Within r2SCAN on r2SCAN+rVV10 geometries, a Hf atom (in Cl2HHfO; bonded to O and 2 Cl, and to 2 O of the surface) of the adsorbed product of the step O-HfCl3* + H2O → O-HfCl2(OH)* + HCl (earlier: HfCl4 binds at O-H and loses Cl as HCl) on (101)-oriented α-cristobalite SiO₂ with a single-silanol surface concentration of 4.9 × 10¹⁴ cm⁻² (θ = 0.61 nm⁻²) (remark: the product may have lower forms) is found to have a Bader charge of Hf (ground state) of 2.52 e, a Bader charge of Hf (with the core hole, counting its charge) of 2.62 e and an adsorbate's gain of Bader electrons with the core hole (which overstates the charge transfer) of 0.32.

Within HSE06 (relaxed in HSE06), interstitial hydrogen in amorphous InGaZnO₄ quenched at 3 K/ps (remark: a learned potential made the glass; not checked against measurements; leaves out levels buried in the valence band; some of its traps are shallow in r2SCAN, and may ionise in a larger cell) is found to have a standard deviation over sites of the filled Kohn-Sham defect level (charge -1, as a hydroxyl beside two trapped electrons) of 0.36 eV.

The reaction Hf(NMe2)4 → Hf(NMe2)3* + NMe2* (Hf(NMe2)4 = tetrakis(dimethylamido)hafnium) at a full inhibitor layer of C6H6 (bound by C6H6 → C6H6*; 2.5 per nm²) on clean Ru(0001) (cell footprint 1.57 nm²) was studied in optB88-vdW//r2SCAN+rVV10 (remark: not checked against measurements; the inhibitors move aside, over an unknown barrier), where its reaction energy (from the separated reactants to the adsorbed products) equals 0.19 eV.